[ωB97M-V/C-PCM//B3LYP-D4 with no outer waters] formation of [Zn(C₆H₄O₂)₂]²⁻ from [Zn(C₆H₄O₂)(H₂O)₄] and C₆H₄O₂²⁻ with release of 4 H₂O in aqueous solution, ligand, in any protonation state: catecholate (remark: the same calculation in ωB97M-V/SMD missed its lab check): log10 of the binding constant at 25 °C = 30.4
[PBEsol] β-Si₃N₄(0001) with surface densities of 6.0 nm⁻² for NH₂ and 6.0 nm⁻² for NH, band of the antisymmetric C-H stretch of CH3 bonded to N (the higher in wavenumber of 2 such; 3 modes per cell) at the reacting site after the step N-H* + Hf(NMe2)4 → N-Hf(NMe2)3* + HNMe2, supercell cross-section 1.5 nm² (remark: the product may have lower forms): mean length of the stretching bonds = 1.104 Å
[PBE0-D3(BJ) on r²SCAN+rVV10 geometries] hydrogenated amorphous silicon carbide (a-SiC:H, 42 at.% H, Si₄₀C₄₄H₆₀ cell), reaction Si-H + H2O → Si-OH + H2 of one molecule with one Si-H bond, on average for 3 bonds taken as representative (remark: the same calculation in r2SCAN+rVV10 missed its lab check on reaction energies; the glass is a bond-switching model): reaction energy (from the free gas and the empty glass, with the by-product removed to the gas, negative if favourable) = -0.61 eV
[transition-state theory on r²SCAN+rVV10] amorphous HfO₂ with 6.7 OH/nm², reaction O-H* + HfCp(NMe2)3 → O-Hf(C5H5)(NMe2)2* + HNMe2 (HfCp(NMe2)3 = (cyclopentadienyl)tris(dimethylamido)hafnium) at a full inhibitor layer of iodoethane (bound by EtI → C2H5* + I*; 1.7 per nm²), less one molecule per cell,, 10 Pa gas pressure, 1.19 nm² cell (remark: not checked against measurements; one patch of a glass that a learned potential made; with estimated vibrations): log10 of the net rate per site in s⁻¹, ignoring competing reactions (150 °C) = 4.1, log10 of the net rate per site in s⁻¹, ignoring competing reactions (250 °C) = 3.5, log10 of the net rate per site in s⁻¹, ignoring competing reactions (350 °C) = 1.9